Formula, Case, Functional, Remark, Initial-state Ga 2p binding-energy shift from the perfect crystal (one atom 2.4 Å from the defect's centre) [eV], Initial-state Ga 2p binding-energy shift from the perfect crystal (mean over 2 atoms 2.8 Å from the defect's centre) [eV], "Initial-state P 2p binding-energy shift from the perfect crystal (mean over 2 atoms 3.0 Å from the defect's centre, the lower in value of 2 sorts there) [eV]", "Initial-state P 2p binding-energy shift from the perfect crystal (one atom 3.0 Å from the defect's centre, the higher in value of 2 sorts there) [eV]", Initial-state P 2p binding-energy shift from the perfect crystal (mean over 4 atoms 3.7 Å from the defect's centre) [eV], Initial-state Ga 2p binding-energy shift from the perfect crystal (mean over 2 atoms 3.9 Å from the defect's centre) [eV]
cubic gallium phosphide, "Si(Ga)–O(P) complex, in the q = 0 charge state", DFT (r2SCAN), "such values missed their lab check, which had only other elements; one k-point can split like atoms by about 0.3 eV", 0.48, 0.27, 0.23, 0.40, 0.00, 0.04